Calculated properties

BaPtAu<sub>4</sub> (space group Cmmm) was studied in DFT (PBEsol), where its bulk modulus equals 118 GPa.
Within DFT (PBEsol), Pt<sub>5</sub>Ge (space group C2/m) is found to have a bulk modulus of 247 GPa.
Ti<sub>3</sub>NbCu<sub>2</sub>Al<sub>6</sub> (space group R3m) was studied in PET-OMat-S (machine-learned potential), where its bulk modulus equals 123 GPa.
PtNiCu<sub>2</sub> (space group I4/mmm) was studied in PET-OMat-S (machine-learned potential), where its bulk modulus equals 179 GPa.
Within DFT (PBEsol), MgLu<sub>2</sub>SiO<sub>6</sub> (space group R-3) is found to have a bulk modulus of 155 GPa.
Within hybrid DFT (HSE06), Sr2PtAl (space group R3m) is found to have a bulk modulus of 25 GPa.
MgAgCl<sub>3</sub> (space group P-31m) was studied in PET-MAD-S 1.6 (machine-learned potential), where its bulk modulus equals 22 GPa.
Within PET-OMAD-S (machine-learned potential), TaMoPt<sub>2</sub> (space group Cmmm) is found to have a bulk modulus of 279 GPa.
Sr3CaAu (space group Pm-3m) was studied in DFT (PBEsol), where its bulk modulus equals 22 GPa.
Within PET-OMat-S (machine-learned potential), Mg<sub>3</sub>ZnS<sub>2</sub>Te<sub>2</sub> (space group R3m) is found to have a bulk modulus of 43 GPa.
Ga<sub>8</sub>P<sub>4</sub>As<sub>3</sub>Sb (space group P3m1) was studied in PET-MAD-S 1.6+D3(BJ) (machine-learned potential), where its bulk modulus equals 71 GPa.
Within hybrid DFT (HSE06), TiRuAl<sub>6</sub> (space group P4/mmm) is found to have a bulk modulus of 134 GPa.
Within rVV10, Na<sub>2</sub>MoBr<sub>6</sub> (space group R-3) is found to have a bulk modulus of 18 GPa.
Within PET-OMAD-S+D3(BJ) (machine-learned potential), KSbS2 (space group P-3m1) is found to have a bulk modulus of 45 GPa.
Within MACE-MPA-0 (machine-learned potential), La<sub>2</sub>CuSi (space group Pmmm) (remark: doubtful: it relaxed to a cell whose proportions differ from the given one's by over 8%) is found to have a bulk modulus of 47 GPa.
Within DFT (PBEsol), Mg<sub>4</sub>ZnCdO<sub>6</sub> (space group C2/m) is found to have a bulk modulus of 158 GPa.
CaIrRuSn2 (space group I-4m2) was studied in hybrid DFT (HSE06), where its bulk modulus equals 102 GPa.
KSeO<sub>2</sub>Cl (space group P2<sub>1</sub>/m) was studied in hybrid DFT (HSE06), where its bulk modulus equals 7 GPa.
Within hybrid DFT (HSE06), ordered Hf<sub>0.5</sub>Zr<sub>0.5</sub>Li (space group P4mm) is found to have a bulk modulus of 36 GPa.
BaCuAs (space group P-6m2) was studied in PET-OMat-S (machine-learned potential), where its bulk modulus equals 51 GPa.
Within rVV10, LiAgTeBr6 (space group R3) is found to have a bulk modulus of 20 GPa.
Within PET-OMAD-S (machine-learned potential), BaZrN<sub>2</sub> (space group P4/nmm) is found to have a bulk modulus of 104 GPa.
ordered InAs<sub>0.5</sub>Sb<sub>0.5</sub> (space group P3m1) was studied in PET-OMAD-S (machine-learned potential), where its bulk modulus equals 45 GPa.
Within PET-OMat-S (machine-learned potential), HgCd<sub>2</sub>Zn<sub>3</sub>Te<sub>6</sub> (space group P3m1) is found to have a bulk modulus of 37 GPa.